- W(110), with half a layer of O in threefold hollows (2×1), surface W atom (bonded to O and 10 W, and to O of the adsorbate; 1.1 Å below the adsorbate-free surface's top heavy atom; one of 4 alike) beside reacted RuO4 (split into O2Ru (on W) and 2 × O (on W)), coverage 0.88 per nm²: r2SCAN+rVV10 (remark: other products may be lower) d_W-O 2.11 Å, lower end of the W–W bond-length range 2.66 Å, largest bond length d(W–W) 3.33 Å, substrate–adsorbate bond distance d(W–O) 2.04 Å